Computed values

PBEsol on HSE06 geometries gives the Y-H pair (Y_Zr–H_i) in baddeleyite (ZrO2) (charge -1, spin 1/2, about C1 symmetry, nucleus: Zr with 7 O at 2.03 to 2.29 Å, 3.32 Å from the atom with the most spin) (remark: hardly checked against measurements for such a metal; this charge is never the stable one; the orbital term is left out, and may be large; the isotropic part lacks core polarization) an axial ⁹¹Zr hyperfine coupling b (A∥ = a + 2b) of -1.75 MHz.